Computed values

GAM run on TiCuAl [Amm2], point defect Cu_Ti^× (next to 5 Al, 7 Cu and 4 Ti), 36 atoms per supercell finished: electronic density of states near the Fermi level (within about 0.4 eV) = 0.893 states/eV per atom, spin polarization around the Fermi energy = -1.25 %, total spin moment per cell = 5.532 Bohr magnetons, largest on-site spin moment = 0.639 Bohr magnetons
r2SCAN run on ZnBi2MnO6 [R3], point defect Zn_Bi^× (site 1 of 2), 30 atoms per supercell (remark: doubtful) finished: calculated maximum bandgap in the neighbourhood of the Fermi energy = 0.900 eV